Within r2SCAN+rVV10//rev-vdW-DF2, the reaction Ir(CH2CHCH2)3* → Ir(CH2CHCH2)2(CH2CCH2)* + H* on Ir(111) precovered with 5.0 CH3C per nm² (1.61 nm² cell) (remark: the same calculation in rev-vdW-DF2 missed its lab check on clean surfaces' barriers; the barrier may be too low, as DFT didn't follow the whole path; any barrier to entering the layer is left out) is found to have a transition-state energy referenced to the vapor-phase reactant of -0.64 eV. the reaction (CH3)2NNH2* → CH3N(CH2)NH2* + H* on Ru(0001) precovered with 0.6 cymene per nm² (1.59 nm² cell, cymene: p-cymene) was studied in r2SCAN+rVV10//rev-vdW-DF2 (remark: the same calculation in rev-vdW-DF2 missed its lab check on clean surfaces' barriers; any barrier to entering the layer is left out), where its transition-state energy referenced to the vapor-phase reactant equals -1.12 eV. the reaction CH3CH(CH3)OH* → CH3C(CH3)OH* + H* on Mo(110) precovered with 10.7 O per nm² (1.12 nm² cell) was studied in rev-vdW-DF2 (remark: this method missed its lab check on clean surfaces' barriers; the layer has a lower arrangement that the search missed; any barrier to entering the layer is left out), where its transition-state energy referenced to the vapor-phase reactant equals 0.04 eV. Within RPBE//rev-vdW-DF2, the reaction Rh(EtCp)(chd)* → Rh(chd)* + (EtCp)* on Rh(111) precovered with 10.2 H per nm² (1.57 nm² cell, chd: 1,3-cyclohexadiene) (remark: any barrier to entering the layer is left out; DFT didn't follow the whole path; the saddle is mainly another motion than the bond's breaking) is found to have a transition-state energy referenced to the vapor-phase reactant of 1.67 eV.